First-principles data

With scalar-relativistic CCSD(T), we obtain for an isolated neutral F–Cr atom pair (lowest electronic state found, relative to the separate atoms) (remark: not checked against measurements) an E_int at R = 0.125 Å of 10609.1 eV, an E_int at R = 0.15 Å of 7711.5 eV, an E_int at R = 0.25 Å of 2732.1 eV, an E_int at R = 0.3 Å of 1816.4 eV, an E_int at R = 0.35 Å of 1274.9 eV and an E_int at R = 0.4 Å of 916.4 eV.

With scalar-relativistic r2SCAN, we obtain for an isolated neutral Li–Pt atom pair (lowest electronic state found, relative to the separate atoms) (remark: not checked against measurements) an E_int at R = 0.125 Å of 9660.0 eV, an E_int at R = 0.15 Å of 6859.6 eV, an E_int at R = 0.2 Å of 3786.6 eV, an E_int at R = 0.25 Å of 2313.0 eV, an E_int at R = 0.3 Å of 1518.6 eV and an E_int at R = 0.35 Å of 1039.2 eV.

With scalar-relativistic PBE0, we obtain for an isolated neutral Li–O atom pair (lowest electronic state found, relative to the separate atoms) (remark: not checked against measurements) an E_int at R = 0.05 Å of 5099.5 eV, an E_int at R = 0.07 Å of 3284.5 eV, an E_int at R = 0.1 Å of 1996.3 eV, an E_int at R = 0.125 Å of 1427.3 eV, an E_int at R = 0.15 Å of 1062.7 eV and an E_int at R = 0.2 Å of 631.3 eV.

With scalar-relativistic MP2, we obtain for an isolated pair of neutral Ga and Re atoms (lowest electronic state found, relative to the separate atoms) (remark: not checked against measurements) an E_int at R = 0.9 Å of 279.9 eV.

Calculations on a pair of neutral Sc atoms in vacuum (lowest electronic state found, relative to the separate atoms) with scalar-relativistic ωB97M-V (remark: not checked against measurements) yield an E_int at R = 1.1 Å of 52.31 eV, an E_int at R = 1.2 Å of 34.78 eV, an E_int at R = 1.3 Å of 23.01 eV, an E_int at R = 1.4 Å of 14.84 eV, an E_int at R = 1.5 Å of 9.383 eV and an E_int at R = 1.6 Å of 5.721 eV.

Calculations on an isolated neutral Sr–Cd atom pair (lowest electronic state found, relative to the separate atoms) with scalar-relativistic LDA (remark: not checked against measurements) yield an E_int at R = 0.3 Å of 10779.3 eV, an E_int at R = 0.35 Å of 7359.9 eV, an E_int at R = 0.4 Å of 5173.9 eV, an E_int at R = 0.45 Å of 3645.0 eV, an E_int at R = 0.5 Å of 2648.9 eV and an E_int at R = 0.6 Å of 1514.0 eV.

Calculations on an isolated neutral Nb–Hf atom pair (lowest electronic state found, relative to the separate atoms) with scalar-relativistic r2SCAN (remark: not checked against measurements; lacks spin-orbit coupling, which matters here) yield an E_int at R = 1.8 Å of 0.169 eV, an E_int at R = 2 Å of -2.322 eV and an E_int at R = 2.2 Å of -2.871 eV.

Calculations on an isolated neutral Mg–Sc atom pair (lowest electronic state found, relative to the separate atoms) with scalar-relativistic PBE0 (remark: not checked against measurements) yield an E_int at R = 1 Å of 71.25 eV, an E_int at R = 1.1 Å of 48.38 eV, an E_int at R = 1.2 Å of 32.60 eV, an E_int at R = 1.3 Å of 22.34 eV, an E_int at R = 1.4 Å of 15.71 eV and an E_int at R = 1.5 Å of 11.35 eV.

Calculations on an isolated neutral As–Sr atom pair (lowest electronic state found, relative to the separate atoms) with scalar-relativistic LDA (remark: not checked against measurements) yield an E_int at R = 0.7 Å of 616.0 eV, an E_int at R = 0.8 Å of 371.4 eV, an E_int at R = 0.9 Å of 236.9 eV, an E_int at R = 1 Å of 156.0 eV, an E_int at R = 1.1 Å of 104.0 eV and an E_int at R = 1.2 Å of 69.06 eV.

Calculations on an isolated neutral Mn–In atom pair (lowest electronic state found, relative to the separate atoms) with scalar-relativistic ωB97M-V (remark: not checked against measurements) yield an E_int at R = 0.7 Å of 597.0 eV, an E_int at R = 0.8 Å of 361.0 eV, an E_int at R = 0.9 Å of 231.2 eV, an E_int at R = 1 Å of 153.0 eV, an E_int at R = 1.1 Å of 101.8 eV and an E_int at R = 1.2 Å of 68.80 eV.

Calculations on an isolated neutral Ar–As atom pair (lowest electronic state found, relative to the separate atoms) with scalar-relativistic LDA (remark: not checked against measurements) yield an E_int at R = 1.1 Å of 70.64 eV, an E_int at R = 1.2 Å of 46.65 eV, an E_int at R = 1.3 Å of 30.72 eV, an E_int at R = 1.4 Å of 20.26 eV, an E_int at R = 1.5 Å of 13.43 eV and an E_int at R = 1.6 Å of 8.973 eV.

Calculations on an isolated neutral Rh–Xe atom pair (lowest electronic state found, relative to the separate atoms) with scalar-relativistic CCSD(T) (remark: not checked against measurements) yield an E_int at R = 0.8 Å of 679.2 eV, an E_int at R = 0.9 Å of 432.7 eV, an E_int at R = 1 Å of 278.7 eV, an E_int at R = 1.1 Å of 178.4 eV, an E_int at R = 1.2 Å of 114.8 eV and an E_int at R = 1.3 Å of 74.60 eV.

With scalar-relativistic PBE0, we obtain for an isolated pair of neutral Fe and Kr atoms (lowest electronic state found, relative to the separate atoms) (remark: not checked against measurements) an E_int at R = 1.2 Å of 47.46 eV, an E_int at R = 1.3 Å of 31.32 eV, an E_int at R = 1.4 Å of 20.88 eV, an E_int at R = 1.5 Å of 14.05 eV, an E_int at R = 1.6 Å of 9.597 eV and an E_int at R = 1.8 Å of 4.505 eV.

With scalar-relativistic Hartree-Fock, we obtain for an isolated neutral Mg–Fe atom pair (lowest electronic state found, relative to the separate atoms) (remark: not checked against measurements) an E_int at R = 0.45 Å of 859.9 eV, an E_int at R = 0.5 Å of 632.0 eV, an E_int at R = 0.6 Å of 369.1 eV, an E_int at R = 0.7 Å of 233.3 eV, an E_int at R = 0.8 Å of 151.0 eV and an E_int at R = 0.9 Å of 96.48 eV.

Calculations on an isolated neutral Sc–Tl atom pair (lowest electronic state found, relative to the separate atoms) with scalar-relativistic LDA (remark: not checked against measurements; lacks spin-orbit coupling, which matters here) yield an E_int at R = 1 Å of 178.1 eV, an E_int at R = 1.1 Å of 117.4 eV, an E_int at R = 1.2 Å of 78.64 eV, an E_int at R = 1.3 Å of 53.13 eV, an E_int at R = 1.4 Å of 35.94 eV and an E_int at R = 1.5 Å of 24.29 eV.

With scalar-relativistic ωB97M-V, we obtain for an isolated neutral H–Ni atom pair (lowest electronic state found, relative to the separate atoms) (remark: not checked against measurements) an E_int at R = 1.2 Å of -2.188 eV.

With scalar-relativistic Hartree-Fock, we obtain for an isolated pair of neutral Ar and Ni atoms (lowest electronic state found, relative to the separate atoms) (remark: not checked against measurements) an E_int at R = 1.8 Å of 4.522 eV, an E_int at R = 2 Å of 2.636 eV, an E_int at R = 2.2 Å of 1.654 eV, an E_int at R = 2.4 Å of 1.088 eV, an E_int at R = 2.6 Å of 0.727 eV and an E_int at R = 2.8 Å of 0.485 eV.

Calculations on an isolated neutral Na–Lu atom pair (lowest electronic state found, relative to the separate atoms) with scalar-relativistic CCSD(T) (remark: not checked against measurements) yield an E_int at R = 1.2 Å of 41.89 eV, an E_int at R = 1.3 Å of 28.89 eV, an E_int at R = 1.4 Å of 20.18 eV, an E_int at R = 1.5 Å of 14.16 eV, an E_int at R = 1.6 Å of 9.999 eV and an E_int at R = 1.8 Å of 5.275 eV.

With scalar-relativistic Hartree-Fock, we obtain for an isolated neutral Si–Ca atom pair (lowest electronic state found, relative to the separate atoms) (remark: not checked against measurements) an E_int at R = 0.15 Å of 9949.4 eV, an E_int at R = 0.2 Å of 5709.8 eV, an E_int at R = 0.25 Å of 3605.3 eV, an E_int at R = 0.3 Å of 2471.4 eV, an E_int at R = 0.35 Å of 1765.1 eV and an E_int at R = 0.4 Å of 1247.1 eV.

With scalar-relativistic MP2, we obtain for an isolated neutral B–I atom pair (lowest electronic state found, relative to the separate atoms) (remark: not checked against measurements) an E_int at R = 0.2 Å of 5131.7 eV, an E_int at R = 0.25 Å of 3209.9 eV, an E_int at R = 0.3 Å of 2116.5 eV, an E_int at R = 0.35 Å of 1470.5 eV, an E_int at R = 0.4 Å of 1066.9 eV and an E_int at R = 0.45 Å of 795.7 eV.

With scalar-relativistic LDA, we obtain for an isolated neutral B–Nb atom pair (lowest electronic state found, relative to the separate atoms) (remark: not checked against measurements) an E_int at R = 0.125 Å of 9536.8 eV, an E_int at R = 0.15 Å of 6884.9 eV, an E_int at R = 0.2 Å of 4015.9 eV, an E_int at R = 0.25 Å of 2604.7 eV, an E_int at R = 0.3 Å of 1760.6 eV and an E_int at R = 0.35 Å of 1210.5 eV.

Calculations on an isolated neutral Cu–Sr atom pair (lowest electronic state found, relative to the separate atoms) with scalar-relativistic PBE0 (remark: not checked against measurements) yield an E_int at R = 0.6 Å of 993.8 eV, an E_int at R = 0.7 Å of 550.8 eV, an E_int at R = 0.8 Å of 311.2 eV, an E_int at R = 0.9 Å of 184.6 eV, an E_int at R = 1 Å of 114.1 eV and an E_int at R = 1.1 Å of 72.27 eV.

With scalar-relativistic ωB97M-V, we obtain for an isolated neutral Na–In atom pair (lowest electronic state found, relative to the separate atoms) (remark: not checked against measurements) an E_int at R = 0.2 Å of 9778.5 eV, an E_int at R = 0.25 Å of 6010.8 eV, an E_int at R = 0.3 Å of 3960.9 eV, an E_int at R = 0.35 Å of 2763.7 eV, an E_int at R = 0.4 Å of 1982.9 eV and an E_int at R = 0.45 Å of 1433.1 eV.

Calculations on an isolated pair of neutral H and Ca atoms (lowest electronic state found, relative to the separate atoms) with scalar-relativistic Hartree-Fock (remark: not checked against measurements) yield an E_int at R = 1.2 Å of 4.038 eV, an E_int at R = 1.3 Å of 2.335 eV, an E_int at R = 1.4 Å of 1.058 eV and an E_int at R = 1.5 Å of 0.122 eV.